At the SevenNet-l3i5 (machine-learned potential) level, cubic Mn$_{3}$NiN (#221) (uniaxial strain ε = -0.75% along [001]) shows an E(ε) − E(0) of 0.230 meV/atom and a uniaxial stress (tension positive) of -0.890 GPa.

According to PBE, rock-salt BaTe (#225) (uniaxial strain ε = +1.2% along [001]) has an E(ε) − E(0) of 1.207 meV/atom and a uniaxial stress (tension positive) of 0.715 GPa.

According to CHGNet 0.3.0 (machine-learned potential), trigonal NbTa$_{2}$O$_{6}$ (#164) ((0001) biaxial strain, ε = -2.4%) has an E(ε) − E(0) of 7.750 meV/atom and a mean in-plane stress σ$_{∥}$ (positive = tensile) of -3.597 GPa.

According to PET-OMat-S+D3(BJ) (machine-learned potential), cubic MgO (#225) ((111) biaxial strain, ε = +1.5%) has an E(ε) − E(0) of 4.910 meV/atom and a mean in-plane stress σ$_{∥}$ (positive = tensile) of 5.511 GPa.

At the LDA level, KGe3P3 (Pmc21) (+2.4% biaxial strain in the (001) plane, other dimensions held) shows an E(ε) − E(0) of 6.781 meV/atom and a mean in-plane stress σ$_{∥}$ (positive = tensile) of 1.909 GPa.

At the LDA level, Hf2WTaO8 (Cmmm) (-2% biaxial strain in the (001) plane) shows an E(ε) − E(0) of 10.85 meV/atom and a mean in-plane stress σ$_{∥}$ (positive = tensile) of -7.069 GPa.

At the PET-OMat-S (machine-learned potential) level, HfVTi2O8 (Cmm2) (+1% biaxial strain in the (100) plane, other dimensions held) shows an E(ε) − E(0) of 3.708 meV/atom and a mean in-plane stress σ$_{∥}$ (positive = tensile) of 5.139 GPa.

At the PBEsol0 level, h-ScN (#194) (uniaxial strain ε = -2% along [0001]) (remark: doubtful: it includes the strain energy of another functional's geometry) shows an E(ε) − E(0) of 4.760 meV/atom.

According to PET-OMat-S (machine-learned potential), monoclinic ordered Sn$_{0.75}$Ge$_{0.25}$O$_{2}$ (#12) (uniaxial strain ε = -0.8% along [010]) has an E(ε) − E(0) of 0.747 meV/atom and a uniaxial stress (tension positive) of -2.489 GPa.

At the MACE-MPA-0 (machine-learned potential) level, TaTi3Si4 (Pmmm) (+1.2% biaxial strain in the (100) plane) shows an E(ε) − E(0) of 2.328 meV/atom and a mean in-plane stress σ$_{∥}$ (positive = tensile) of 2.105 GPa.

At the vdW-DF-cx level, orthorhombic VNiCu (#44) (uniaxial strain ε = -3% along [001]) (remark: doubtful: it includes the strain energy of another functional's geometry) shows an E(ε) − E(0) of 10.50 meV/atom.

According to PBEsol, orthorhombic La$_{2}$Se$_{2}$HI (#25) ((100) biaxial strain, ε = +2%) has an E(ε) − E(0) of 4.592 meV/atom and a mean in-plane stress σ$_{∥}$ (positive = tensile) of 1.349 GPa.

At the PBEsol level, trigonal BeZn$_{3}$Te$_{4}$ (#156) (+1.8% [1-100]/[0001] shear strain) shows an E(ε) − E(0) of 0.582 meV/atom and a shear stress component of 0.389 GPa.

According to PET-OMat-S (machine-learned potential), HfZr3O8 (I-42m) (+0.5% uniaxial strain along [110]) has an E(ε) − E(0) of 0.189 meV/atom and a uniaxial stress (tension positive) of 1.073 GPa.

According to r²SCAN+rVV10, hexagonal BN (#187) ((0001) biaxial strain, ε = -0.8%) has an E(ε) − E(0) of 4.262 meV/atom and a mean in-plane stress σ$_{∥}$ (positive = tensile) of -9.504 GPa.

According to MACE-MPA-0 (machine-learned potential), monoclinic Fe$_{2}$CoNiB$_{4}$ (#6) ((100) biaxial strain, ε = -1.5%) has an E(ε) − E(0) of 4.905 meV/atom and a mean in-plane stress σ$_{∥}$ (positive = tensile) of -6.896 GPa.

At the EAM (force field) level, hexagonal Co$_{2}$Al$_{5}$ (#194) ((0001) biaxial strain, ε = +3%) shows an E(ε) − E(0) of 6.752 meV/atom and a mean in-plane stress σ$_{∥}$ (positive = tensile) of 2.903 GPa.

According to CHGNet 0.3.0 (machine-learned potential), orthorhombic SrCo$_{2}$O$_{3}$ (#65) ((010) biaxial strain, ε = -0.8%) (remark: doubtful: it relaxed to a cell whose proportions differ from the given one's by over 8%) has an E(ε) − E(0) of 0.309 meV/atom and a mean in-plane stress σ$_{∥}$ (positive = tensile) of -0.454 GPa.

At the PBE level, rhombohedral ordered Sn$_{0.5}$Ge$_{0.5}$Se$_{0.5}$Te$_{0.5}$ (#160) (+1% equibiaxial strain in (11-20), other strain components zero) shows an E(ε) − E(0) of 1.132 meV/atom and a mean in-plane stress σ$_{∥}$ (positive = tensile) of 0.736 GPa.

According to PET-OMAD-S (machine-learned potential), tetragonal ordered InAs$_{0.5}$P$_{0.5}$ (#115) ((001) biaxial strain, ε = -1.2%) has an E(ε) − E(0) of 1.981 meV/atom and a mean in-plane stress σ$_{∥}$ (positive = tensile) of -0.979 GPa.

According to PET-OMat-S (machine-learned potential), YScInN3 (I4mm) (+3% biaxial strain in the (110) plane) has an E(ε) − E(0) of 18.27 meV/atom and a mean in-plane stress σ$_{∥}$ (positive = tensile) of 6.676 GPa.

According to r²SCAN, thortveitite-type Y$_{2}$Si$_{2}$O$_{7}$ ((100) biaxial strain, ε = -2%) has an E(ε) − E(0) of 6.958 meV/atom and a mean in-plane stress σ$_{∥}$ (positive = tensile) of -4.013 GPa.

At the PET-OMat-S (machine-learned potential) level, monoclinic Ni$_{3}$AuCu$_{2}$Sn$_{2}$ (#6) ((001) biaxial strain, ε = +2.4%) shows an E(ε) − E(0) of 7.697 meV/atom and a mean in-plane stress σ$_{∥}$ (positive = tensile) of 3.569 GPa.

According to PET-OMat-S+D3(BJ) (machine-learned potential), monoclinic InGa$_{3}$Al$_{2}$N$_{6}$ (#8) ((001) biaxial strain, ε = +1%) has an E(ε) − E(0) of 2.369 meV/atom and a mean in-plane stress σ$_{∥}$ (positive = tensile) of 3.162 GPa.